Simulation summary

Within r²SCAN+rVV10 shifted to the HSE06 gap, BaAu2As4 in Fddd is found to have a computed E_onset − E_g of 0.60 eV, a threshold energy for direct absorption of 10 per micrometer of 1.79 eV, an absorption coefficient at 589 nm from direct transitions of 18 per μm and an ideal PCE at 0.5 μm absorber thickness (direct transitions only) of 14.1 %.
Within r²SCAN+rVV10 shifted to the HSE06 gap, TlCuAsBr₆ in C2 is found to have a computed E_onset − E_g of 0.13 eV, a threshold energy for direct absorption of 10 per micrometer of 1.66 eV, an absorption coefficient at 589 nm from direct transitions of 1.8 per μm and an ideal PCE at 0.5 μm absorber thickness (direct transitions only) of 27.0 %.
Within r²SCAN+rVV10 shifted to the HSE06 gap, TlAuBr6 in P-1 is found to have a computed E_onset − E_g of 0.23 eV, a threshold energy for direct absorption of 10 per micrometer of 2.37 eV, an absorption coefficient at 589 nm from direct transitions of 0.059 per μm and an ideal PCE at 0.5 μm absorber thickness (direct transitions only) of 16.5 %.
Within r²SCAN shifted to the HSE06 gap, CaAg₂NpS₄ in I4̄m2 is found to have a computed E_onset − E_g of 0.01 eV, a threshold energy for direct absorption of 10 per micrometer of 0.98 eV, an absorption coefficient at 589 nm from direct transitions of 12 per μm and an ideal PCE at 0.5 μm absorber thickness (direct transitions only) of 19.1 %.
Within r²SCAN shifted to the HSE06 gap, SnB₂S₄ in Cccm is found to have a computed E_onset − E_g of 0.50 eV, a threshold energy for direct absorption of 10 per micrometer of 3.13 eV, an absorption coefficient at 589 nm from direct transitions of 0.00 per μm and an ideal PCE at 0.5 μm absorber thickness (direct transitions only) of 6.2 %.
Sr₁₇Ge₆N₁₄ in P1̄ was studied in r²SCAN shifted to the HSE06 gap, where its computed E_onset − E_g equals 0.38 eV, its threshold energy for direct absorption of 10 per micrometer equals 1.55 eV, its absorption coefficient at 589 nm from direct transitions equals 22 per μm and its ideal PCE at 0.5 μm absorber thickness (direct transitions only) equals 13.8 %.
Within r²SCAN shifted to the HSE06 gap+SOC, Cd₄BeTe₅ in I4̄ is found to have a computed E_onset − E_g of 0.13 eV, a threshold energy for direct absorption of 10 per micrometer of 2.97 eV, an absorption coefficient at 589 nm from direct transitions of 3.0 per μm and an ideal PCE at 0.5 μm absorber thickness (direct transitions only) of 24.7 %.
Na₂ZrSe₃ in C2/m was studied in r²SCAN shifted to the HSE06 gap, where its computed E_onset − E_g equals 0.42 eV, its threshold energy for direct absorption of 10 per micrometer equals 2.65 eV, its absorption coefficient at 589 nm from direct transitions equals 0.00 per μm and its ideal PCE at 0.5 μm absorber thickness (direct transitions only) equals 9.6 %.
Within r²SCAN shifted to the HSE06 gap, Tb2SnS5 in Pbam (remark: 4f levels left out) is found to have a computed E_onset − E_g of 0.55 eV, a threshold energy for direct absorption of 10 per micrometer of 2.44 eV, an absorption coefficient at 589 nm from direct transitions of 3.2 per μm and an ideal PCE at 0.5 μm absorber thickness (direct transitions only) of 20.6 %.
Y₂ZnTe₄ in Pnma was studied in r²SCAN shifted to the HSE06 gap+SOC, where its computed E_onset − E_g equals 0.69 eV, its threshold energy for direct absorption of 10 per micrometer equals 2.50 eV, its absorption coefficient at 589 nm from direct transitions equals 1.2 per μm and its ideal PCE at 0.5 μm absorber thickness (direct transitions only) equals 15.4 %.
CsMnGe₂Br₈ in P1̄ was studied in r²SCAN+U+rVV10 shifted to the HSE06 gap, where its computed E_onset − E_g equals 0.13 eV, its threshold energy for direct absorption of 10 per micrometer equals 1.33 eV, its absorption coefficient at 589 nm from direct transitions equals 8.5 per μm and its ideal PCE at 0.5 μm absorber thickness (direct transitions only) equals 27.7 %.
Cs₂DyTmSe₄ in P2/m was studied in r²SCAN+rVV10 shifted to the HSE06 gap (remark: 4f levels left out), where its computed E_onset − E_g equals 0.75 eV, its threshold energy for direct absorption of 10 per micrometer equals 3.42 eV, its absorption coefficient at 589 nm from direct transitions equals 0.00 per μm and its ideal PCE at 0.5 μm absorber thickness (direct transitions only) equals 1.8 %.
Ba₅SnBi₂ in Pnma was studied in r²SCAN shifted to the HSE06 gap+SOC, where its computed E_onset − E_g equals 0.11 eV, its threshold energy for direct absorption of 10 per micrometer equals 1.08 eV, its absorption coefficient at 589 nm from direct transitions equals 42 per μm and its ideal PCE at 0.5 μm absorber thickness (direct transitions only) equals 15.5 %.
Cs₂RbBAs₂ in C2/c was studied in r²SCAN+rVV10 shifted to the HSE06 gap, where its computed E_onset − E_g equals 0.16 eV, its threshold energy for direct absorption of 10 per micrometer equals 2.57 eV, its absorption coefficient at 589 nm from direct transitions equals 0.00 per μm and its ideal PCE at 0.5 μm absorber thickness (direct transitions only) equals 15.3 %.
Rb₂AgF₆ in C2/m was studied in r²SCAN shifted to the HSE06 gap, where its computed E_onset − E_g equals 0.33 eV, its threshold energy for direct absorption of 10 per micrometer equals 2.69 eV, its absorption coefficient at 589 nm from direct transitions equals 0.00 per μm and its ideal PCE at 0.5 μm absorber thickness (direct transitions only) equals 7.4 %.
Within r²SCAN+rVV10 shifted to the HSE06 gap, KNaIrCl₆ in P3̄1c is found to have a computed E_onset − E_g of 0.06 eV, a threshold energy for direct absorption of 10 per micrometer of 1.51 eV, an absorption coefficient at 589 nm from direct transitions of 0.00 per μm and an ideal PCE at 0.5 μm absorber thickness (direct transitions only) of 24.9 %.
Within r²SCAN shifted to the HSE06 gap+SOC, BaCaBiI in R-3m is found to have a computed E_onset − E_g of 0.22 eV, a threshold energy for direct absorption of 10 per micrometer of 2.43 eV, an absorption coefficient at 589 nm from direct transitions of 0.97 per μm and an ideal PCE at 0.5 μm absorber thickness (direct transitions only) of 18.4 %.
Within r²SCAN+rVV10 shifted to the HSE06 gap, K₂UNp₂Se₆ in C2/m is found to have a computed E_onset − E_g of 0.24 eV, a threshold energy for direct absorption of 10 per micrometer of 2.00 eV, an absorption coefficient at 589 nm from direct transitions of 40 per μm and an ideal PCE at 0.5 μm absorber thickness (direct transitions only) of 19.1 %.
Sc₇Cl₁₀ in C2/m was studied in r²SCAN shifted to the HSE06 gap, where its computed E_onset − E_g equals 0.00 eV, its threshold energy for direct absorption of 10 per micrometer equals 1.27 eV, its absorption coefficient at 589 nm from direct transitions equals 30 per μm and its ideal PCE at 0.5 μm absorber thickness (direct transitions only) equals 16.4 %.
AgBi₂InS₅ in Cmc2₁ was studied in r²SCAN shifted to the HSE06 gap+SOC, where its computed E_onset − E_g equals 0.25 eV, its threshold energy for direct absorption of 10 per micrometer equals 2.42 eV, its absorption coefficient at 589 nm from direct transitions equals 2.2 per μm and its ideal PCE at 0.5 μm absorber thickness (direct transitions only) equals 23.3 %.
Within r²SCAN shifted to the HSE06 gap, CuIrS₂ in C2/m is found to have a computed E_onset − E_g of 0.44 eV, a threshold energy for direct absorption of 10 per micrometer of 1.78 eV, an absorption coefficient at 589 nm from direct transitions of 26 per μm and an ideal PCE at 0.5 μm absorber thickness (direct transitions only) of 19.5 %.
Tl₃YBi₂S₆ in C2/m was studied in r²SCAN shifted to the HSE06 gap+SOC, where its computed E_onset − E_g equals 0.49 eV, its threshold energy for direct absorption of 10 per micrometer equals 1.91 eV, its absorption coefficient at 589 nm from direct transitions equals 17 per μm and its ideal PCE at 0.5 μm absorber thickness (direct transitions only) equals 19.3 %.
Ag2TcCl4F2 in C2/m was studied in r²SCAN+rVV10 shifted to the HSE06 gap, where its computed E_onset − E_g equals 0.14 eV, its threshold energy for direct absorption of 10 per micrometer equals 3.26 eV, its absorption coefficient at 589 nm from direct transitions equals 0.00 per μm and its ideal PCE at 0.5 μm absorber thickness (direct transitions only) equals 5.9 %.
Within r²SCAN+rVV10 shifted to the HSE06 gap, RbAgIBr₆ in Imm2 is found to have a computed E_onset − E_g of 0.18 eV and a threshold energy for direct absorption of 10 per micrometer of 1.28 eV.